| Compound | Space group | Case | Method | Remark | Result |
|---|---|---|---|---|---|
| Pt3B | Imm2 | (010) surface, ending in Pt over PtB | r2SCAN | - | outward relaxation of surface Pt atoms relative to the slab center -0.10 Å |
| tetragonal ordered In<sub>0.5</sub>Al<sub>0.5</sub>P | P-4m2 | P vacancy defect | r2SCAN with HSE06 band edges | - | trap level E<sub>t</sub> − E<sub>v</sub> (+3/+1) 0.04 eV; trap depth E<sub>c</sub> − E<sub>t</sub> (+3/+1) 2.23 eV; trap level E<sub>t</sub> − E<sub>v</sub> (+1/0) 1.47 eV; trap depth E<sub>c</sub> − E<sub>t</sub> (+1/0) 0.80 eV; trap level E<sub>t</sub> − E<sub>v</sub> (0/-1) 1.84 eV; trap depth E<sub>c</sub> − E<sub>t</sub> (0/-1) 0.43 eV |
| L12 MnPt<sub>3</sub> | Pm-3m | (111) slab, terminated by MnPt<sub>3</sub> over MnPt<sub>3</sub> | r2SCAN | - | workfunction 5.14 eV |
| rhombohedral ordered PbZr<sub>0.5</sub>Ti<sub>0.5</sub>O<sub>3</sub> | R3m | small hole polaron | r2SCAN | no self-trapped carrier was found | energy gain upon self-trapping 0.00 eV |